[time-dependent r2SCAN] CaMn2O4 [Pbcm]: main EELS peak energy (TDDFT) = 36.4 eV
[DFT (PBEsol)] Sc4Se3S [Cmmm, orthorhombic]: cell volume per atom = 19 Å³ per atom
[AMSET without the carriers' screening of phonons (r2SCAN's bands fitted to HSE06's, with spin-orbit coupling)] silver cadmium aluminum telluride (AgCdAlTe3) [Cm, monoclinic]: electron mobility at 600 K (AMSET) = 171 cm²/Vs, n-type Seebeck coefficient S (10¹⁹ cm⁻³, 600 K, AMSET) = -165 μV K⁻¹, AMSET electron mobility along the second-best axis at 600 K = 152 cm²/Vs, electron POP scattering rate at 600 K (undoped crystal) = 55.6 per ps, ratio of POP to total scattering rate for electrons in the pristine crystal at T = 600 K = 93 %, AMSET n-type PF_best/PF_worst at 600 K and the optimal doping for the best axis = 17.0
[DFT (r2SCAN)] cubic CdO2 [Pa-3]: volumetric mass density = 6.39 g/cm3, E_hull (compound itself excluded from the hull) = 176 meV/atom, cohesive energy = 2.90 eV/atom